Within r²SCAN+rVV10, ClErH2 (P-3m1, no. 164) (non-spin-polarized) is found to have a volume of 13.8 Å³ per atom.

CuHf<sub>2</sub>O<sub>5</sub> (Pc, monoclinic) was studied in DFT (r2SCAN), where its max. atomic moment equals 0.61 Bohr magnetons, its magnetization equals 0.00 T and its min(E<sub>non</sub>-FM) − E<sub>FM</sub> equals -63 meV per magnetic atom.

Within r²SCAN+rVV10, the (0 1 1) facet of TeO<sub>2</sub> (P2<sub>1</sub>2<sub>1</sub>2<sub>1</sub>, orthorhombic) is found to have a surface energy σ of 0.53 J/m^2.

Sc<sub>3</sub>Nb<sub>4</sub>FeC<sub>8</sub> (R-3m, rhombohedral) was studied in DFT (PBEsol), where its total magnetic moment per atom equals 0.00 μB/atom.

The (20-21) surface of Ti3Mn3Ge2Si (P-62m) was studied in DFT (r2SCAN), where its work function φ equals 4.22 eV.

SrAgNbO4 (C2/c) was studied in DFT (r2SCAN), where its volume equals 16.1 Å³ per atom.

FeCN3H6S2 (P-1) was studied in r²SCAN+rVV10, where its max. atomic moment equals 3.27 Bohr magnetons, its magnetization equals 0.00 T and its min(E<sub>non</sub>-FM) − E<sub>FM</sub> equals -578 meV per magnetic atom.

Within r²SCAN+rVV10, Y<sub>2</sub>C<sub>3</sub>Sb (C2/m, monoclinic) is found to have a volume of 18.2 Å³ per atom.

SrRu<sub>2</sub>O<sub>6</sub> (P-31m, trigonal) was studied in hybrid DFT (HSE06), where its volume equals 13.7 Å³ per atom.

MoSn3As6 (P21) (no spin) was studied in r²SCAN+rVV10, where its crystallographic density D<sub>x</sub> equals 6.94 g cm⁻³, its cohesive energy equals 3.55 eV atom⁻¹ and its Fermi-level density of states equals 0.289 per eV per atom.

Within DFT (r2SCAN), the (10-11) facet of AlB2-type NbB<sub>2</sub> is found to have a surface energy σ of 1.81 J/m^2.

Ca<sub>4</sub>SiO<sub>2</sub> (I4/mmm, tetragonal) was studied in DFT (r2SCAN), where its calculated energy gap equals 0.00 eV.

Within DFT (r2SCAN), Sr<sub>4</sub>SnO<sub>5</sub> (I4/mmm, tetragonal) is found to have a total magnetic moment per atom of 0.00 μB/atom.

Within DFT (r2SCAN), FeCoAl<sub>3</sub> (P4mm, tetragonal) is found to have a formation energy of -0.35 eV atom⁻¹.

Within DFT (r2SCAN), the (0 0 1) facet of MnCuBi (P4/nmm, tetragonal) is found to have a work function φ of 3.65 eV.

Within DFT (r2SCAN), V<sub>4</sub>Rh (C2/m, monoclinic) is found to have a shear modulus of 85 GPa and an elastic modulus of 227 GPa.